Computed values

- ZnHgS2 (P4/mmm, No. 123): DFT-PBEsol volume 18.4 Å^3/atom
- MnCoPd (P3m1): DFT-PBE calculated density 8.987 g/cm3, avg. NN distance r_NN 2.537 angstrom, a 2.749 angstrom, unit-cell parameter c 6.219 angstrom, average distance from the Mn site to its 12 nearest neighbors 2.662 angstrom
- CrAl3O6 (R3), at 6 GPa: DFT-HSE06 calculated energy band gap 5.45 eV
- Mg5S2Se2Te (R3m, No. 160): DFT (LDA) volume 25.7 Å^3/atom
- InGaAlAs3 (P63mc, No. 186): DFT-PBEsol C44 26.58 GPa, Poisson's ratio (Hill) 0.278, estimated Vickers hardness (empirical correlation) 5.073 GPa, longitudinal sound velocity v_l (polycrystalline) 4.707 km s⁻¹, v_t (polycrystal) 2.610 km s⁻¹, θ_D^el 298.1 K
- Nb4BPS2 (P-3m1, No. 164): DFT (LDA) near-Fermi-level density of states (DOS, window half-width ≈ 0.2 eV) 0.512 states/eV per atom
- Zr3Si3N8 (R3, No. 146), -1.2% biaxial strain in the (0001) plane: DFT-r2SCAN relative change in the (0001) interplanar spacing 0.657 %
- Sc7AlN8 (Fmm2, No. 42): MACE-MPA-0+D3(BJ) (machine-learned potential) ΔE_f -1.87 eV/atom